Simulation summary

MoTe2 in P-6m2, hexagonal, (0001) biaxial strain, ε = +3%
functional: rev-vdW-DF2
E(ε) − E(0): 20.02 meV per atom
half-trace of the in-plane stress tensor (compression negative): 3.653 GPa

ScPt5Si in P4/mmm, tetragonal
functional: HSE06
remark: doubtful: it includes the strain energy of another functional's geometry
ΔH_f: -1.1 eV/atom

RbHg2InSe4 in I222, orthorhombic
functional: r²SCAN
crystallographic density D_x: 5.825 g/cm³
mean nearest-neighbor separation: 2.640 Å
unit-cell edge length a: 6.940 Å
b: 8.330 Å
c: 9.046 Å
⟨d⟩ from the Rb site to its 8 NNs: 3.661 Å

Mg3Mn2HgSe6 in P3m1, trigonal, using the Mg3Mn2HgS6 cell parameters
functional: HSE06
total magnetic moment per atom: 0.8 μB/atom